| Crystal | Symmetry | Theory | Theoretical bandgap [eV] |
|---|---|---|---|
| Y5TiN6 | C2/m | HSE06 | 0.00 |